Computed values

With r²SCAN+D4, we obtain for ICl3 (P-1) a field gradient Vzz at Cl of 34.37 10²¹ V/m², an asymmetry η of the gradient at Cl of 0.14, a quadrupole resonance frequency of ³⁵Cl of 34.07 MHz and a quadrupole coupling of ³⁵Cl of 67.90 MHz. With r2SCAN meta-GGA, we obtain for CaPdAl (Pbcm, orthorhombic) an energy of formation of -0.76 eV/atom. With r²SCAN, of the electrons alone, at long wavelengths, we obtain for K2BeZnAs2 (Pmmn) a birefringence of 0.804 and a refractive index of 2.614. Calculations on Tc2H (P-31m) with DFT-LDA yield a net moment of 0.00 μB/atom.